Calculated properties

Calculations on Gd on Al's site in Al4Sb3As in P-43m (an ordered alloy) with HSE yield a Gd–As nearest-neighbour bond length for charge 0 of 2.78 Å and a Gd off-site displacement, q = 0 of 0.24 Å.